| crystal | case | method | remark | result |
|---|---|---|---|---|
| amorphous Al$_2$O$_3$ with 7.2 OH groups/nm² | Sn atom (bonded to 4 Cl, and to O of the surface) of intact adsorbed SnCl4, coverage 0.90 per nm² | r2SCAN ΔSCF on r2SCAN+rVV10 geometries | not checked against measurements; one small patch, and a learned potential made the glass; the surface is metastable, as it has a lower form | Sn 3d5/2 CLS relative to Sn coordinated to 4 Cl in an isolated SnCl$_4$ molecule -2.37 eV; ΔBE_initial(Sn 3d5/2) vs. Sn bonded to 4 Cl in SnCl$_4$(g) -1.37 eV; final-state contribution to the Sn 3d5/2 core-level shift relative to Sn bonded to 4 Cl in gas-phase SnCl$_4$ -1.00 eV |
| gaseous tin tetrachloride (SnCl4) | Sn atom (bonded to 4 Cl), isolated molecule | PBEsol ΔSCF on r2SCAN+rVV10 geometries | - | core-level Sn 3d5/2 binding-energy shift (relative to Sn bonded to 4 C in gaseous SnMe4) 3.54 eV |
| amorphous SiO$_2$ with 4.1 OH groups/nm² | Sn atom (in C2H6NSn; bonded to N, and to 3 O of the surface) of the adsorbed product of the step O-H* + (O)2Sn(NMe2)2* → (O)3Sn(NMe2)* + HNMe2 (earlier: Sn(NMe2)4 binds at O-H and loses NMe2 as HNMe2, then the grafted group loses NMe2 as HNMe2 to another O-H), coverage 0.69 per nm² | HSE06 ΔSCF on r2SCAN+rVV10 geometries | not checked against measurements; one small patch, and a learned potential made the glass; the surface is metastable, as it has a lower form; the product may have lower forms | core-level Sn 3d5/2 binding-energy shift (relative to Sn bonded to 4 N in gaseous Sn(NMe2)4) 1.99 eV |
| clean Ru(0001) | Sn atom (in C6H18N3Sn; bonded to 3 N, and to Ru of the surface) of reacted Sn(NMe2)4 (split into C6H18N3Sn (on Ru) and C2H6N (on Ru)), coverage 0.99 per nm² | PBEsol ΔSCF on r2SCAN+rVV10 geometries | not checked against measurements; other products may be lower | core-level Sn 3d5/2 binding-energy shift (relative to Sn bonded to 4 N in gaseous Sn(NMe2)4, after adding the adsorbate-free surface's work function) -0.66 eV |
| amorphous InGaZnO$_4$ with 6.9 OH groups/nm² | Sn atom (in C8H25N4Sn; bonded to 4 N, and to O of the surface) of reacted Sn(NMe2)4 (turned into C8H25N4Sn (with H from the slab, on Ga and O)), coverage 0.86 per nm² | r2SCAN ΔSCF on r2SCAN+rVV10 geometries | not checked against measurements; one small patch, and a learned potential made the glass; the surface is metastable, as it has a lower form; other products may be lower | core-level Sn 3d5/2 binding-energy shift (relative to Sn bonded to 4 N in gaseous Sn(NMe2)4) 0.45 eV; initial-state part of the Sn 3d5/2 shift (relative to Sn bonded to 4 N in gaseous Sn(NMe2)4) 1.30 eV; final-state (screening) part of the Sn 3d5/2 shift (relative to Sn bonded to 4 N in gaseous Sn(NMe2)4) -0.85 eV |
| Si(100)-(2×1), with one H on each dimer atom | Sn atom (in Cl3Sn; bonded to 3 Cl, and to Si of the surface) of reacted SnCl4 (split into Cl3Sn (on Si) and Cl (on Si)), coverage 0.85 per nm² | HSE06 ΔSCF on r2SCAN+rVV10 geometries | not checked against measurements; other products may be lower | Sn 3d5/2 CLS relative to Sn coordinated to 4 Cl in an isolated SnCl$_4$ molecule -3.38 eV |
| rutile SnO$_2$(110) fluorinated to 4.7 bridging and 4.7 terminal F atoms nm⁻² | surface Sn atom (bonded to 4 O and 2 F; 2.1 Å below the surface's top heavy atom; one of 6 alike) | HSE06 ΔSCF on r2SCAN+rVV10 geometries | its lab check passed, but had no case like this | XPS chemical shift of Sn 3d5/2 from the substrate component 0.67 eV |
| bare CoSi2(111), ending in a Si-Co-Si trilayer | Sn atom (in C6H18N3Sn; bonded to 3 N, and to Co and 2 Si of the surface) of reacted Sn(NMe2)4 (split into C6H18N3Sn (on Co and Si) and C2H6N (on Si)), coverage 0.91 per nm² | r2SCAN ΔSCF on r2SCAN+rVV10 geometries | not checked against measurements; other products may be lower | core-level Sn 3d5/2 binding-energy shift (relative to Sn bonded to 4 N in gaseous Sn(NMe2)4, after adding the adsorbate-free surface's work function) -0.11 eV; initial-state part of the Sn 3d5/2 shift (relative to Sn bonded to 4 N in gaseous Sn(NMe2)4, after adding the adsorbate-free surface's work function) 2.38 eV; final-state (screening) part of the Sn 3d5/2 shift (relative to Sn bonded to 4 N in gaseous Sn(NMe2)4, after adding the adsorbate-free surface's work function) -2.49 eV |
| gaseous tetrakis(ethylmethylamido)tin (Sn(NEtMe)4) | Sn atom (bonded to 4 N), isolated molecule | r2SCAN ΔSCF on r2SCAN+rVV10 geometries | - | core-level Sn 3d5/2 binding-energy shift (relative to Sn bonded to 4 C in gaseous SnMe4) 0.12 eV; initial-state part of the Sn 3d5/2 shift (relative to Sn bonded to 4 C in gaseous SnMe4) 0.44 eV; final-state (screening) part of the Sn 3d5/2 shift (relative to Sn bonded to 4 C in gaseous SnMe4) -0.32 eV |